Calculations on MAB phase Mn<sub>2</sub>AlB<sub>2</sub> (Cmmm) with r2SCAN meta-GGA yield a resistivity–mean free path product along the worst axis of 16.1 ×10⁻¹⁶ Ω m².